Calculated properties

Au(111) at zero adsorbate coverage, etch step Cl2(g) → Cl (on 2 Au) + Cl (on 3 Au) (Cl2 breaking its Cl-Cl bond), 1.16 nm² cell | r²SCAN+rVV10 | zero-point contribution to the reaction energy, referenced to the separated reactants and taken to the product: 0.01 eV
a-Si4O5N2, reaction Si-N + HBr → Si-Br + H-N of one molecule with one Si-N bond, at one 1.73 Å bond picked as typical, with the attacked Si bonded to 2 O and 2 N, and the leaving N to 3 Si at angles of 107° and 129° to the bond | r²SCAN+rVV10 (remark: a learned potential made the glass; the attacked bond doesn't fully break) | ΔZPE of reaction (vs. free molecule + bare glass): 0.17 eV
a-WO3, reaction W-O + HF → W-F + H-O of one molecule with one W-O bond, at one 1.71 Å bond picked for a low transition state, with the attacked W bonded to 5 O, and the leaving O to 1 W | r²SCAN+rVV10 (remark: a learned potential made the glass; other bonds change too; its cells are open ones, with large voids; the attacked bond doesn't fully break) | ΔZPE of reaction (vs. free molecule + bare glass): 0.08 eV
H-terminated Si0.5Ge0.5(100)-(2×1) with one H per dimer atom, etch step (*Ge)(*Si)(*SiH)GeH + F2(g) → (*Si)(*SiH)GeHF + *GeF (F2 breaking the Ge-Ge back bond), at the Ge that starts bonded to H at 1.54, Si at 2.40, Si at 2.46 and Ge at 2.44 Å, whose 2.44 Å bond breaks, 1.22 nm² cell | r²SCAN+rVV10 (remark: one random arrangement of the alloy) | vibrational zero-point correction to the product energy with respect to the infinitely separated reactants: 0.04 eV